Calculated properties

amorphous indium gallium zinc oxide with an atomic ratio of In:Ga:Zn = 4:1:1, O atom (bonded to 2 In, 1 Ga and 1 Zn; to 3 In and 1 Zn without the defect; 1.82 Å from the defect) at an O vacancy (charge +2; the missing O was bonded to 3 In and 1 Ga; nearest metals Ga at 2.1 Å, In at 2.5 Å, In at 2.5 Å, In at 2.6 Å and Zn at 2.8 Å) | r²SCAN (remark: such values missed their lab check; a learned potential made the glass) | C_Q(¹⁷O) -2.00 MHz | ηQ 0.89
zinc-blende Si₀.₅Ge₀.₅ (F4̄3m), Mnᵢ, ordered compound, not a random alloy, M_tot(q = +2) = 5 μB, M_tot(q = +1) = 4 μB | HISS (remark: such values missed their lab check) | vertical luminescence energy for conduction-band electron capture, initial defect charge +2 0.69 eV | vertical photoionization energy for electron emission from charge state +1 0.90 eV | vertical emission energy for radiative capture of a hole by the defect in charge state +1 0.45 eV | E_abs for hole photoemission to the valence band from q = +2 (vertical) 0.66 eV
Os (P6₃/mmc) | r²SCAN | clamped-ion bulk modulus under uniform strain 436 GPa
bare molybdenum(110), reaction triazole → C2H2N3* + H* (by C-H scission; triazole = 1,2,4-triazole), supercell area 1.12 nm², p_gas = 10 Pa | transition-state theory on r2SCAN+rVV10 (remark: this method missed its lab check on sticking probabilities; with estimated vibrations) | log10 of the net rate per site in s⁻¹ at 150 °C, for this reaction in the absence of competing ones 3.7 | log10 of the net rate per site in s⁻¹ at 250 °C, for this reaction in the absence of competing ones 4.4 | log10 of the net rate per site in s⁻¹ at 350 °C, for this reaction in the absence of competing ones 4.4 | log10 of the net rate per site in s⁻¹ at 450 °C, for this reaction in the absence of competing ones 4.4